Q: What does LDA give for Au1 Nb1 Sb3 Ta1 (I212121) (remark: doubtful: it includes the strain energy of another functional's geometry)?
A: The ΔHf is -0.1 eV per atom.